Calculated properties

compound; space group; system; experimental value; method; result
monoclinic PtSeTe; Cm, monoclinic; (010) facet, film thickness 7.8 Å; -; rev-vdW-DF2; mean density of states in a window of roughly ±0.2 eV centred on EF 0.562 states/eV per atom
monoclinic HfO2; P21/c; (010) surface, 5.2 Å film; -; DFT-PBE; ionization energy 3.9 eV
hexagonal Ca6MnN5; P63/mcm, hexagonal; neutral N self-interstitial, 24-site supercell, all Δμ = 0 relative to the elemental phases; -; DFT-PBEsol; ΔEf -0.5 eV
Co; Fm-3m; (001) surface, 5.2 Å film; Co (fcc, Fm-3m): work function 5 eV; WC; work function 3.9 eV
trigonal CdSnMoO6; P312, trigonal; -; -; DFT-PBE; "C13 58.75 GPa; C33 107.5 GPa; C44 22.01 GPa; νH 0.349; longitudinal wave velocity of the polycrystalline aggregate 5.040 km/s; S-wave velocity of the polycrystalline material 2.428 km/s"
monoclinic TiTaGe2Si2; C2, monoclinic; -; -; DFT-r2SCAN; minimum interatomic distance 2.555 Å
GeSi2O6; C2; -; -; HSE03; "calculated width of the largest electronic gap close to EF 6.198 eV; calculated energy separation between the highest filled and lowest empty states 6.198 eV"
orthorhombic ordered Ga0.4Al0.6P0.4As0.6; Imm2, orthorhombic; (100) facet, film thickness 6.0 Å; -; PET-OMAD-S+D3(BJ) (machine-learned potential); E_surf 1.1 J m-2
hexagonal ScInO3; P63/mmc, hexagonal; -; -; DFT-PBEsol; "a-axis length 3.431 Å; lattice constant c 12.54 Å"
trigonal InGa2As3; P3m1, trigonal; -; -; DFT-PBE; "a-axis length 4.176 Å; lattice constant c 10.25 Å"
trigonal ordered Mg0.5Zn0.5O; P3m1, trigonal; substitutional N on the O site (next to 1 Mg and 3 Zn), 16.7% N doping, +2.4% biaxial strain in the (0001) plane; -; DFT-PBE; "a-axis length 3.379 Å; lattice constant c 5.035 Å; mean dopant-site bond length (CN = 4) 2.016 Å; relative variation of the volume per atom -0.563 %"
monoclinic Hf3SSe5; Cm, monoclinic; -; -; PET-OMat-S+D3(BJ) (machine-learned potential); E_f -1.4 eV per atom